First-principles data

With r2SCAN, we obtain for La2MgTiO6 (space group C2/m) an E$_{form}$ of -3.56 eV atom⁻¹.

With r2SCAN, we obtain for TiWC2 (space group R-3m) an E$_{form}$ of -0.50 eV atom⁻¹.

With r2SCAN+rVV10, we obtain for rhombohedral La$_8$SbAs$_3$Te$_4$ (space group R$\bar{3}$m, No. 166) an E$_{form}$ of -1.85 eV atom⁻¹.

Calculations on Bi4AuTe7 (space group P-3m1) with r2SCAN+rVV10 yield an E$_{form}$ of -0.18 eV atom⁻¹.